First-principles data

sixth intermediate in the aqueous cleavage of the Si-N bond of Si(NH2)3-N(SiH3)2 (a cluster model of silicon nitride) by water (helped by H3PO4), 3 further explicit waters, etchant at 1 mol/L, associative path; at this point: adduct; B3LYP-D4/C-PCM; Si-N distance (bond to the leaving group): 1.992 Å
gaseous In(GeH2F)F2; ωB97X-D3(BJ); dipole moment: 4.33 D
amorphous multicomponent oxide with In, Ga and Zn cations in a mole ratio of 3:2:1, Zn atom (bonded to 5 O at 1.97 to 2.16 Å), quenched sample no. 4, free of defects; r2SCAN with semicore states (remark: such values missed their lab check; a learned potential made the glass); quadrupole coupling C_Q of ⁶⁷Zn: 9.2 MHz
aqueous [AuBr(H2O)], linear, singlet; B3LYP-D4/C-PCM with no outer waters; O-H bond length of the most positive H: 0.974 Å; zero-point energy: 67.0 kJ/mol; coordination number of Au: 2